Calculated properties

Within hybrid DFT (HSE06), a-S₀.₇₉As₀.₁₄Si₀.₀₇ (remark: a learned potential made the glass) is found to have a calculated band gap (tail states excluded) of 3.098 eV.
amorphous Sb21Te79 was studied in hybrid DFT (HSE06) (remark: a learned potential made the glass), where its calculated band gap (tail states excluded) equals 1.058 eV.